* SiGe (P63/mmc): r2SCAN+SOC (remark: doubtful: it includes the strain energy of another functional's geometry) formation energy 0.47 eV per atom
* Hf2TaNbC4 (Imma), Imma order with 46% unlike pairs: WC (remark: doubtful: it includes the strain energy of another functional's geometry) formation energy -0.92 eV per atom
* Zn2HfPbO6 (R3): GGA-PBEsol formation energy -1.87 eV per atom
* Mg4CdSnO6 (P-3m1): GGA-PBEsol formation energy -2.14 eV per atom
* InGaAlN3 (P3m1): SevenNet-l3i5 (machine-learned potential) formation energy -0.54 eV per atom
* Re3Mn3Pt2 (Amm2): WC (remark: doubtful: it includes the strain energy of another functional's geometry) formation energy -0.17 eV per atom
* Sn5Ge3O8 (Cm): r2SCAN+rVV10 formation energy -1.24 eV per atom
* Sn2SrCaTi4O12 (I4/mmm): GGA-PBEsol (remark: doubtful: it includes the strain energy of another functional's geometry) formation energy -2.96 eV per atom
* AgSbO2 (P4mm): PBE+D3(BJ) formation energy -0.64 eV per atom
* MnNbGe2 (P21): GGA-PBEsol formation energy -0.24 eV per atom
* Ni2W3 (Immm): GGA-PBEsol formation energy 0.14 eV per atom
* In2Ga4ScAlO12 (P1): MACE-MPA-0 (machine-learned potential) (remark: doubtful: it relaxed to a cell whose proportions differ from the given one's by over 8%) formation energy -2.19 eV per atom
* Cu2S (Cmcm): GGA-PBE formation energy -0.14 eV per atom [experimental value: Cu2S (chalcocite, P21/c): formation enthalpy = -79.5 kJ/mol (298.15 K)]
* Cd5HgSe6 (P-3m1): GGA-PBEsol formation energy -0.41 eV per atom
* YTlTe2 (I4/mcm): GGA-PBEsol formation energy -0.82 eV per atom
* KNbS3 (R3m): revPBE formation energy -0.93 eV per atom
* Co3V2Si4 (P-3m1): MACE-MPA-0 (machine-learned potential) formation energy -0.32 eV per atom
* Ru11Rh (Pmm2): SevenNet-0 (machine-learned potential) formation energy 0.00 eV per atom
* Mo3WS8 (Imm2): r2SCAN+rVV10 formation energy -1.04 eV per atom
* Ga4TeSeS2 (Pm): rSCAN (remark: doubtful: it includes the strain energy of another functional's geometry) formation energy -0.57 eV per atom
* Cu3PAs (P-6m2): GGA-PBEsol formation energy 0.21 eV per atom
* ZrTa5C6 (P-3m1): revPBE (remark: doubtful: it includes the strain energy of another functional's geometry) formation energy -0.71 eV per atom
* AuCo3In4 (P3m1): GGA-PBEsol formation energy 0.27 eV per atom
* LaYPt4Sn4 (P4mm): r²SCAN (remark: doubtful: it includes the strain energy of another functional's geometry) formation energy -0.93 eV per atom
* Al4O5 (Cmcm): r²SCAN formation energy -2.79 eV per atom
* c-zirconia: GGA-PBE formation energy -3.34 eV per atom [experimental value: ZrO2 (phase not stated): formation enthalpy = -1100 kJ/mol (298 K)]
* ScInGa2N4 (Pm): GGA-PBEsol formation energy -0.71 eV per atom
* PbSc2Te4 (R-3m): rev-vdW-DF2 (remark: doubtful: it includes the strain energy of another functional's geometry) formation energy -0.93 eV per atom
* CaTi2S4 (Fd-3m): PET-OMat-S (machine-learned potential) formation energy -1.43 eV per atom
* In3GaAsP3 (Pmm2): PET-OMat-S (machine-learned potential) formation energy -0.25 eV per atom
* NbMoO4 (Pmn21): GGA-PBEsol formation energy -2.29 eV per atom
* Pb2ZnN2 (I4/mmm): GGA-PBE (remark: doubtful: it includes the strain energy of another functional's geometry) formation energy 0.59 eV per atom